{"compound": "CdIn2SnAs4", "space_group": "I-42m", "system": "at 600 K", "method": "r2SCAN+rVV10", "frequency at 50% cumulative lattice thermal conductivity [cm⁻¹]": 30, "frequency at 90% cumulative lattice thermal conductivity [cm⁻¹]": 78}
{"compound": "monoclinic Cd2Sn2As3P", "space_group": "C2, No. 5", "method": "r2SCAN + spin-orbit coupling", "remark": "The undoped crystal's own electrons and holes change the coefficient by 10 μV/K or more up to 10¹⁸ per cm³ at 300 K, up to 10¹⁹ at 600 K and up to 10¹⁹ at 900 K, and the second set's often at heavier doping and lower temperature too. Those values, of which some even have their sign reversed, hang on the gap, and on giving electrons and holes the same relaxation time. r2SCAN usually makes a gap too narrow. HSE06 gives these bands a gap of 0.50 eV", "Seebeck coefficient S of the undoped material at room temperature [μV K⁻¹]": -219, "Seebeck coefficient S of the undoped material at 600 K [μV K⁻¹]": -123, "Seebeck coefficient S of the undoped material at 900 K [μV K⁻¹]": -89}